## Mg₂MnSnO₆ (space group R3, no. 146)
r²SCAN+U and HSE06 results
largest longitudinal piezoelectric stress constant: 0.39 C/m2
highest longitudinal piezoelectric charge constant d: 2.2 pC/N
largest shear piezoelectric strain coefficient: 3.5 pC/N
absolute value of the hydrostatic piezoelectric charge coefficient: 0.3 pC/N
maximum g_33 over all directions: 16.6 mV m/N
maximum thickness-mode electromechanical coupling coefficient k_t²: 0.4 %

## BiIrS (space group P2₁3, no. 198)
DFT (r2SCAN) results
largest longitudinal piezoelectric stress constant: 0.05 C/m2
highest longitudinal piezoelectric charge constant d: 0.4 pC/N
largest shear piezoelectric strain coefficient: 0.6 pC/N
absolute value of the hydrostatic piezoelectric charge coefficient: 0.0 pC/N
maximum g_33 over all directions: 1.6 mV m/N
maximum thickness-mode electromechanical coupling coefficient k_t²: 0.0 %